Computed values

r2SCAN+rVV10 run on In(TeO3)F [P21/c] finished: elastic tensor component C44 = 38.2 GPa, elastic tensor component C55 = 13.9 GPa, elastic tensor component C66 = 10.5 GPa, elastic tensor component C15 = 8.6 GPa, elastic tensor component C25 = 18.7 GPa, elastic tensor component C35 = 15.1 GPa
r2SCAN meta-GGA run on La2GaN3 [C2/c] finished: elastic tensor component C11 = 177 GPa, elastic tensor component C12 = 81.5 GPa, elastic tensor component C13 = 85.6 GPa, elastic tensor component C22 = 248 GPa, elastic tensor component C23 = 97.7 GPa, elastic tensor component C33 = 270 GPa
r2SCAN meta-GGA run on Co2GaGe2 [P-3m1] finished: elastic tensor component C11 = 219 GPa, elastic tensor component C12 = 95.8 GPa, elastic tensor component C13 = 111 GPa, elastic tensor component C33 = 347 GPa, elastic tensor component C44 = 59.0 GPa, elastic tensor component C14 = 10.7 GPa
r2SCAN+U run on CaLaCrTiO6 [Pc] finished: elastic tensor component C11 = 328 GPa, elastic tensor component C12 = 135 GPa, elastic tensor component C13 = 130 GPa, elastic tensor component C22 = 304 GPa, elastic tensor component C23 = 111 GPa, elastic tensor component C33 = 335 GPa
r2SCAN meta-GGA run on Na2PdP2O7 [C2/c] finished: elastic tensor component C46 = 2.3 GPa
r2SCAN+U+rVV10 run on CrSn2F6 [P-1] finished: elastic tensor component C24 = -3.6 GPa, elastic tensor component C25 = 3.0 GPa, elastic tensor component C26 = -4.0 GPa, elastic tensor component C34 = -6.1 GPa, elastic tensor component C35 = -3.9 GPa, elastic tensor component C36 = -0.8 GPa
r2SCAN meta-GGA run on TiAu4Zn5 [P4/mmm] finished: elastic tensor component C11 = 158 GPa, elastic tensor component C12 = 115 GPa, elastic tensor component C13 = 123 GPa, elastic tensor component C33 = 141 GPa, elastic tensor component C44 = 59.4 GPa, elastic tensor component C66 = 51.0 GPa
r2SCAN meta-GGA run on Sc5Se5S2 [C2/m] finished: elastic tensor component C11 = 137 GPa, elastic tensor component C12 = 51.6 GPa, elastic tensor component C13 = 50.1 GPa, elastic tensor component C22 = 151 GPa, elastic tensor component C23 = 42.5 GPa, elastic tensor component C33 = 141 GPa